We ran r²SCAN on F at a vacancy trap on the V sublattice of VSi$_2$ (vanadium disilicide) (space group P6$_2$22, No. 180) (remark: not checked against measurements) and found that its log10 of the vacancies per host atom needed to trap half of the F (100 °C) is -37.2, its log10 of the vacancies per host atom needed to trap half of the F (400 °C) is -21.1 and its log10 of the vacancies per host atom needed to trap half of the F (800 °C) is -13.6. When one F atom captured by the B monovacancy in TiB$_2$ (titanium diboride) (space group P6/mmm, No. 191) is calculated with r2SCAN+rVV10 on rescaled r2SCAN geometries (remark: not checked against measurements), the log10 of the vacancies per host atom needed to trap half of the F (100 °C) is -48.1, the log10 of the vacancies per host atom needed to trap half of the F (400 °C) is -26.8 and the log10 of the vacancies per host atom needed to trap half of the F (800 °C) is -16.9. When one F atom captured by the Nb monovacancy in NbC (niobium monocarbide) (space group Fm$\bar{3}$m, No. 225) is calculated with r²SCAN (remark: not checked against measurements), the log10 of the vacancies per host atom needed to trap half of the F (100 °C) is -47.8, the log10 of the vacancies per host atom needed to trap half of the F (400 °C) is -26.6 and the log10 of the vacancies per host atom needed to trap half of the F (800 °C) is -16.8. We ran r²SCAN on one F atom captured by the Mo monovacancy in MoP (molybdenum phosphide) (space group P$\bar{6}$m2, No. 187) (remark: not checked against measurements) and found that its log10 of the vacancies per host atom needed to trap half of the F (100 °C) is -27.8, its log10 of the vacancies per host atom needed to trap half of the F (400 °C) is -15.9 and its log10 of the vacancies per host atom needed to trap half of the F (800 °C) is -10.3. When F trapped at a vacancy of W in WC (space group P-6m2) is calculated with r2SCAN+rVV10 on rescaled r2SCAN geometries (remark: not checked against measurements), the log10 of the vacancies per host atom needed to trap half of the F (100 °C) is -48.1, the log10 of the vacancies per host atom needed to trap half of the F (400 °C) is -27.1 and the log10 of the vacancies per host atom needed to trap half of the F (800 °C) is -17.4. We ran r²SCAN on one F atom captured by the Ru monovacancy in Ru-Ti compound RuTi (space group Pm$\bar{3}$m, No. 221) (remark: not checked against measurements) and found that its log10 of the vacancies per host atom needed to trap half of the F (100 °C) is -48.2, its log10 of the vacancies per host atom needed to trap half of the F (400 °C) is -26.8 and its log10 of the vacancies per host atom needed to trap half of the F (800 °C) is -16.9. When one F atom captured by the N monovacancy in Ti$_2$CN (space group I4$_1$/amd, No. 141) is calculated with PBEsol on rescaled r2SCAN geometries (remark: not checked against measurements; the lowest interstitial has a host atom off its site, which may take a high barrier to reach; in the undisturbed crystal it would dissolve less, bind to vacancies much more strongly and perhaps move faster), the log10 of the vacancies per host atom needed to trap half of the F (100 °C) is -60.4, the log10 of the vacancies per host atom needed to trap half of the F (400 °C) is -33.4 and the log10 of the vacancies per host atom needed to trap half of the F (800 °C) is -20.9.